DFT results

BaMg4Ge2Si in P4/mmm
functional: r²SCAN
ε′(633 nm): 21
imaginary part of the dielectric function at 633 nm: 16

NbV4Fe5 in P4/mmm
functional: r²SCAN
number of electrons in occupied 4d states per Nb atom: 4.4
barycentre of the filled part of the Nb 4d band referenced to the Fermi energy: -2.37 eV
number of electrons in occupied 3d states per V atom: 3.9
barycentre of the filled part of the V 3d band referenced to the Fermi energy: -2.39 eV
number of electrons in occupied 3d states per Fe atom: 6.7
barycentre of the filled part of the Fe 3d band referenced to the Fermi energy: -2.88 eV

Sr3Rh2P in R-3c
functional: r²SCAN
optical reflectivity R at 450 nm: 42 %
optical reflectivity R at 550 nm: 38 %
optical reflectivity R at 633 nm: 40 %
optical reflectivity R at 650 nm: 41 %

VNi in Pmma
functional: r²SCAN
net magnetic moment μ: 0.00 μB/atom

C14H16ClNO2 in P21
functional: r2SCAN+rVV10
splitting of the top two valence bands: 0.00 eV

SrPdBi2 in Cmcm
functional: r2SCAN+rVV10
ε′(633 nm): -2.5
imaginary part of the dielectric function at 633 nm: 12

Ni5Al6 in Immm
functional: r²SCAN
interband contribution to ε_2 at 3 eV: 9.8
interband contribution to ε_2 at 5 eV: 8.6

Na2Nb2MoS6 in R32
functional: r²SCAN
hull distance: 0.0 meV per atom
energy of cohesion: 4.83 eV/atom
ρ: 4.12 g cm⁻³

Ra2BiAmO6 in C2/m
functional: r²SCAN
ΔH_f: -2.50 eV/atom

La3Pt4As4 in Immm
functional: r²SCAN
number of electrons in occupied 5d states per La atom: 2.1
barycentre of the filled part of the La 5d band referenced to the Fermi energy: -2.96 eV
number of electrons in occupied 4f states per La atom: 0.2
barycentre of the filled part of the La 4f band referenced to the Fermi energy: -2.25 eV
number of electrons in occupied 5d states per Pt atom: 8.9
barycentre of the filled part of the Pt 5d band referenced to the Fermi energy: -3.64 eV

TcBe8Al3 in P3m1
functional: r²SCAN
partial DOS of Tc 4d states at E_F per eV and Tc atom: 0.71
partial DOS of Al 3p states at E_F per eV and Al atom: 0.089

C4H12Cl2CuN20 in P4nc
functional: r2SCAN+rVV10
nearest-neighbour bond length d(N–H): 1.01 Å
shortest N–N bond length: 1.28 Å
nearest-neighbour bond length d(C–N): 1.33 Å
nearest-neighbour bond length d(Cu–N): 2.00 Å
nearest-neighbour bond length d(H–Cl): 2.16 Å
nearest-neighbour bond length d(Cu–Cl): 2.57 Å

Ba5Mg4Ag4 in I4/m
functional: r²SCAN
bulk modulus K: 25 GPa

6H-SrIrO3 in C2/c
functional: r²SCAN
ΔH_f: -1.81 eV/atom

Mo3FeB3 in Cmcm
functional: r²SCAN
remark: metallic, and in good metals electrons carry most of the heat
B/G: 1.59
longitudinal speed of sound: 7.99 km/s
transverse acoustic velocity: 4.67 km/s
mean sound velocity v_m: 5.18 km/s
θ_Debye: 708 K
κ_min: 2.0 W/m-K

spinel ZnSc2S4
functional: r2SCAN shifted to the HSE06 gap
α at 589 nm (direct transitions only): 0.39 per μm
maximum theoretical PV efficiency for a 0.5-micrometer-thick absorber (direct absorption only): 12.6 %